amorphous In-Ga-Zn oxide (In:Ga:Zn = 2:1:3), In atom (bonded to 4 O and 1 H; to 5 O without the defect; 1.79 Å from the defect) at an O vacancy holding one H (charge +1; as H on metal; the missing O was bonded to 2 In and 2 Zn; nearest metals In at 1.9 Å, Zn at 1.9 Å, In at 2.4 Å, Zn at 2.4 Å and Zn at 3.7 Å)
functional: HSE06 on r2SCAN geometries
remark: such values missed their lab check, which had only other elements; a learned potential made the glass
quadrupole coupling C_Q of ¹¹⁵In: -283 MHz

low-density amorphous InGaZnO₄ (5.53 g/cm³), O atom (bonded to 2 In and 2 Zn; 3.83 Å from the defect) at interstitial H (charge -1; as a hydroxyl; nearest metals Zn at 2.4 Å, In at 2.5 Å, In at 2.5 Å, In at 2.6 Å and Ga at 2.9 Å)
functional: r²SCAN
remark: such values missed their lab check; a learned potential made the glass; it may ionize in a larger cell; metals trap two of the electrons, and in HSE06 such forms are almost never as stable as charge +1
quadrupole coupling C_Q of ¹⁷O: 2.42 MHz
field-gradient asymmetry η: 0.79

bare Cu(111), reaction [C4H9N]H* + RuO4 → [C4H9N]ORuO2(OH)* at a full inhibitor layer of butylamine (bound by BuNH2 → C4H10N* + ½ H2; 6.1 per nm²), 1.48 nm² cell
functional: rev-vdW-DF2//r2SCAN+rVV10
remark: not checked against measurements; an unconfirmed saddle; the adsorbed precursor is ionized, so this holds only at about one per cell
activation barrier (from the adsorbed state): 1.27 eV

wurtzite-structure GaN with 16.7% of its cation sites occupied by Y, (0001) thin film under +1% biaxial strain, one quasirandom Ga₄₀Y₈N₄₈ supercell
functional: LDA
remark: not checked against measurements
longitudinal sound speed along c at open circuit: 6.98 km/s

SiH₃Br/TaSi₂(10-12) (Si-terminated)
functional: rev-vdW-DF2
remark: this method missed its lab check
adsorption energy (negative if bound): -0.36 eV
formation energy (against SiH4(g), HBr(g) and H2(g)): -1.09 eV

a-SiO₂ with OH coverage of 4.1 nm⁻², C atom (in C3H7Cl2Si; bonded to 2 H, C and Si) of the adsorbed product of the step O-H* + Si(nPr)Cl3 → O-Si(nPr)Cl2* + HCl, surface concentration Γ = 0.69 nm⁻²
functional: r2SCAN+rVV10
remark: one small patch, and a learned potential made the glass; the surface is metastable, as it has a lower form; the product may have lower forms
bond length C-H: 1.10 Å
bond length C-C: 1.54 Å
bond length C-Si: 1.84 Å
height above the adsorbate-free surface's top heavy atom: 1.0 Å

bare (110) face of tungsten, reaction Ru(tmm)(CO)3 → C7H5O3Ru* + H* (by C-H scission; Ru(tmm)(CO)3 = tricarbonyl(trimethylenemethane)ruthenium) at a full inhibitor layer of aniline (bound by aniline → C6H6N* + ½ H2; 2.0 per nm²), supercell area of 1.48 nm²
functional: r2SCAN+rVV10
remark: not checked against measurements; no path to this product was searched
reaction energy (from the separated reactants to the adsorbed products): -2.59 eV

pair of neutral He and Ba atoms in vacuum, lowest state found, referenced to the free atoms
functional: scalar-relativistic Hartree-Fock
remark: not checked against measurements
interaction energy (0.35 Å apart): 676.0 eV
interaction energy (0.4 Å apart): 492.4 eV
interaction energy (0.45 Å apart): 370.9 eV
interaction energy (0.5 Å apart): 286.0 eV
interaction energy (0.6 Å apart): 176.1 eV
interaction energy (0.7 Å apart): 111.1 eV

transition state for gas-phase ligand exchange between TiF₄ and Al(CH₃)₃ to give Ti(CH₃)F₃ and Al(CH₃)₂F, spin multiplicity 1, reaction step 2/2
functional: ωB97X-D3(BJ)
Al-F distance (bond that the reaction forms): 1.71 Å
Al-F Mayer bond order (bond that the reaction forms): 0.81

gallium(III) arsenide (GaAs), tellurium on the arsenic site, 1E20 defects/cc, defect charge +1, free-carrier scattering off
functional: PBEsol (partly with r2SCAN force constants) + T-matrix and Boltzmann transport
remark: the same calculation in r2SCAN missed its lab check on dopants that give free carriers; the defect's scattering is probably a little low
mean phonon-defect scattering rate from the force-constant change alone (0.5 THz): 0.0048 ns⁻¹
mean phonon-defect scattering rate from the force-constant change alone (1 THz): 0.12 ns⁻¹
mean phonon-defect scattering rate from the force-constant change alone (1.5 THz): 2.1 ns⁻¹
mean phonon-defect scattering rate from the force-constant change alone (2 THz): 13 ns⁻¹
mean phonon-defect scattering rate from the force-constant change alone (3 THz): 7.8 ns⁻¹
mean phonon-defect scattering rate from the force-constant change alone (4 THz): 2.0 ns⁻¹

silicon (Si), zinc on a lattice site complexed with indium on a lattice site, charge 0, spin 1/2, about Cs symmetry, nucleus: Si with 4 Si at 2.35 to 2.36 Å, 3.79 Å from the atom with the most spin, mean of 2 alike
functional: HSE
remark: the cell is far too small for this state; the isotropic part lacks core polarization
principal ²⁹Si hyperfine value (smallest in size): -0.98 MHz
principal ²⁹Si hyperfine value (middle in size): -1.28 MHz
principal ²⁹Si hyperfine value (largest in size): -11.0 MHz

amorphous ternary oxide containing gallium and zinc in a mole ratio of 1 to 5, O atom (bonded to 1 Ga and 2 Zn; 3.72 Å from the defect) at interstitial H (charge -1; as H on metal; nearest metals Zn at 1.7 Å, Zn at 1.8 Å, Zn at 2.6 Å, Zn at 3.3 Å and Zn at 3.3 Å)
functional: r²SCAN
remark: such values missed their lab check; a learned potential made the glass; usually not the lowest form at this charge
quadrupole coupling C_Q of ¹⁷O: 4.00 MHz
field-gradient asymmetry η: 0.75

surface reaction CCHCHCHC_ads → CHCHC_ads + CHC_ads on NiSi₂(111), Si termination
functional: harmonic transition-state theory on optB88-vdW//rev-vdW-DF2
remark: the same calculation in rev-vdW-DF2 missed its lab check on barriers; the surface itself rearranges; a lower minimum than the products' lies just after the saddle
log10 of the backward rate constant in s⁻¹ (300 °C, per site at unit coverages): 5.3

gaseous CBr2I, name: dibromoiodomethyl radical
functional: ωB97X-D3(BJ)
harmonic wavenumber (mode 1 of 6 in ascending order): 136 cm-1
harmonic wavenumber (mode 2 of 6 in ascending order): 148 cm-1
harmonic wavenumber (mode 3 of 6 in ascending order): 170 cm-1
harmonic wavenumber (mode 4 of 6 in ascending order): 282 cm-1
harmonic wavenumber (mode 5 of 6 in ascending order): 818 cm-1
harmonic wavenumber (mode 6 of 6 in ascending order): 837 cm-1

pair of neutral Pd and La atoms in vacuum, lowest state found, referenced to the free atoms
functional: scalar-relativistic ωB97M-V
remark: not checked against measurements
interaction energy (1.4 Å apart): 36.76 eV
interaction energy (1.5 Å apart): 21.83 eV
interaction energy (1.6 Å apart): 12.31 eV
interaction energy (1.8 Å apart): 2.415 eV
interaction energy (2 Å apart): -1.302 eV
interaction energy (2.2 Å apart): -2.482 eV

amorphous ternary oxide containing indium and gallium in a mole ratio of 3 to 1, O atom (bonded to 3 In and 1 Ga; 3.93 Å from the defect) at interstitial H (charge +1; as a hydroxyl; nearest metals In at 2.6 Å, In at 2.6 Å, Ga at 2.8 Å, In at 2.8 Å and In at 3.2 Å)
functional: HSE06 on r2SCAN geometries
remark: such values missed their lab check; a learned potential made the glass; includes a lasting rearrangement of the glass
quadrupole coupling C_Q of ¹⁷O: 2.05 MHz

gaseous La(iPrCp)2⁻, singlet, anion of: bis(isopropylcyclopentadienyl)lanthanum
functional: ωB97X-D3(BJ)
remark: a ground state's spin is unsure
Hirshfeld charge on the La atom: -0.06 e
Hirshfeld charge on each isopropylcyclopentadienyl ligand: -0.47 e

amorphous mixed oxide of indium, gallium and zinc in the atomic proportions 1:2:1, O atom (bonded to 2 Ga and 1 Zn; 2.88 Å from the defect) at an O vacancy (charge 0; the missing O was bonded to 2 Ga and 1 Zn; nearest metals Zn at 1.6 Å, Ga at 1.6 Å, Ga at 1.6 Å, Ga at 3.1 Å and Ga at 3.3 Å)
functional: r²SCAN
remark: such values missed their lab check; a learned potential made the glass
quadrupole coupling C_Q of ¹⁷O: 5.27 MHz
field-gradient asymmetry η: 0.42

the gas-phase dissociative electron attachment e⁻ + ZnEt(iBu) → Zn(iBu) + C2H5⁻
functional: PBE0-D3(BJ)//ωB97X-D3(BJ)
remark: not checked against measurements
thermochemical threshold energy at 0 K: 3.08 eV

WF₆/β-Mo₂N(001) (clean surface), associative (non-dissociative) adsorption at 0.69 nm⁻²
functional: rev-vdW-DF2
remark: the same calculation in r2SCAN+rVV10 missed its lab check; the surface is metastable, as it has a lower form
adsorption energy (negative if bound): -2.65 eV

Al on N's site in a stack of monoclinic HfO2(010) between TiN(001) electrodes, 2.4 Å from the electrode's outer plane at interface 1, at a site bonded to 5 Ti, 9.4×10¹³ per cm²
functional: GGA-PBEsol
remark: one site in one model; the defect moves or rebonds away from this site; only its sign was checked against measurements
shift of the electron barrier (positive if the effective work function rises): 0.10 eV

H₃O⁺-assisted hydrolysis of In(OH)₂(H₂O)–OIn(OH)₂(H₂O) (a cluster mimicking In₂O₃) at the In–O bond in water, hydrolysis in 1 M etchant with 3 extra explicit solvent waters
functional: ωB97M-V/SMD//B3LYP-D4
remark: this method missed its lab check; the change with temperature is unreliable; the metal has fewer neighbors than in many solids, so may react far more easily than its film; the metal may hold too few waters; ωB97M-V's barriers on metals are below measured ones; forms with a further bridge, which can be much lower, were left out
Gibbs energy barrier at 80 °C (largest rise from the reactants or any minimum reached first): 52.8 kJ/mol
log10 of the Eyring rate per bond in s⁻¹ (80 °C, 1 mol/L of etchant): 5.1
Gibbs energy barrier at 160 °C (largest rise from the reactants or any minimum reached first): 54.4 kJ/mol
log10 of the Eyring rate per bond in s⁻¹ (160 °C, 1 mol/L of etchant): 6.4

electron-impact fragmentation of MoOS₂ gas into the cation MoS₂⁺ and the atomic anion O⁻
functional: CCSD(T)//ωB97X-D3(BJ)
remark: not checked against measurements; some of this molecule's thresholds have a large triples correction; spin-contaminated
thermochemical threshold energy at 0 K: 12.57 eV

elementary step CH₃C(CH)OH* + * → CH₃C(CH)O* + H* on CoSi₂(111) with Si termination
functional: harmonic transition-state theory on optB88-vdW//rev-vdW-DF2
remark: the same calculation in rev-vdW-DF2 missed its lab check on barriers
log10 of the forward rate constant in s⁻¹ (200 °C): 9.7
log10 of the forward rate constant in s⁻¹ (300 °C): 10.3
log10 of the forward rate constant in s⁻¹ (400 °C): 10.7
log10 of the backward rate constant in s⁻¹ (300 °C, per site at unit coverages): 2.9

CH₂CHCCH/Al₃Ta(110) (Al-terminated)
functional: detailed balance with unit sticking on optB88-vdW//rev-vdW-DF2
remark: the same calculation in rev-vdW-DF2 missed its lab check on binding energies
log10 of the desorption rate constant in s⁻¹ (200 °C): -2.9
log10 of the desorption rate constant in s⁻¹ (300 °C): 0.9
log10 of the desorption rate constant in s⁻¹ (400 °C): 3.7

Si vacancy near the SiO₂-covered polar faces of 4H-SiC, 5.8 Å into 4H-SiC from interface 1 (Si face, (0001), 4H-SiC/SiO₂), site bonded to 4 C
functional: HSE
remark: one site in one model; the defect moves or rebonds away from this site; this method missed its lab check
effective correlation energy U (charge +1): 0.63 eV
effective correlation energy U (charge 0): 0.49 eV
effective correlation energy U (charge -1): -0.14 eV

3C-SiC (F-43m) with P on 3.7% of the C sites (1.8×10²¹ cm⁻³), periodic array of neutral dopants, at the undoped r2SCAN lattice, no spin-orbit coupling
functional: HSE06 on r2SCAN geometries
remark: not checked against measurements
Fermi level above the conduction band edge (undoped host with as many electrons in rigid bands): 0.728 eV
density of states at the Fermi level (undoped host with as many electrons in rigid bands): 4.2e+21 per eV per cm³

bare Ru(0001), reaction C4H9S* + H2 → BuSH + H* at a full inhibitor layer of butanethiol (bound by BuSH → C4H9S* + ½ H2; 5.7 per nm²), 1.57 nm² cell, gas at 10 Pa
functional: transition-state theory on rev-vdW-DF2//r2SCAN+rVV10
remark: r2SCAN+rVV10 missed its lab check on layers' densities and losses; a higher saddle may lie on the way; a lower path may exist; the loss may only thin the layer; the saddle may be that of another motion
log10 of the net rate per site in s⁻¹, ignoring competing reactions (150 °C): -8.8
log10 of the net rate per site in s⁻¹, ignoring competing reactions (250 °C): -5.5
log10 of the net rate per site in s⁻¹, ignoring competing reactions (350 °C): -3.4
log10 of the net rate per site in s⁻¹, ignoring competing reactions (450 °C): -2.2

layered hexagonal AlN doped with 25 cat% Sc, held flat, wz (0001) in-plane lattice, ε_∥ = +3%, 1 SQS, Al₃₆Sc₁₂N₄₈
functional: GGA-PBEsol
remark: not checked against measurements
lattice constant a: 3.323 Å
lattice constant c: 4.324 Å

trigonal tungsten semicarbide (W₂C) (P-31m), Co impurity, rich conditions defined by equilibrium with the elemental solids or by vacancy formation energies falling to zero, other intermetallic or compound phases disregarded
functional: optB86b-vdW on r2SCAN geometries
remark: not checked against measurements
equilibrium activation energy of diffusion as an interstitial, from its most stable site (W-rich): 3.75 eV
equilibrium activation energy of diffusion as an interstitial, from its most stable site (C-rich): 3.83 eV

[Au(C₆H₅N₃)(H₂O)₃]3+ (solvent: water), square planar, singlet, ligand bound by 1 ring N, protonated at ring N; ligand, in any protonation state: benzotriazole
functional: ωB97M-V/SMD//B3LYP-D4 with no outer waters
Wiberg bond order from Au to the ligand's ring N: 0.52
lowest Wiberg bond order from Au to water: 0.33
highest Wiberg bond order from Au to water: 0.40

anatase titania, nitrogen on the oxygen site, charge 0, spin 1/2, about C2v symmetry, nucleus: O with 3 Ti at 1.93 to 1.99 Å, 2.75 Å from the atom with the most spin, mean of 4 alike
functional: DD-PBE0 on HSE06 geometries
remark: this charge is never the stable one
isotropic ¹⁷O hyperfine coupling a: -9.50 MHz
axial ¹⁷O hyperfine coupling b (A∥ = a + 2b): -6.18 MHz
quadrupole coupling eQVzz/h of ¹⁷O: -0.93 MHz
net spin on the atom (in its Voronoi cell): 0.037 electrons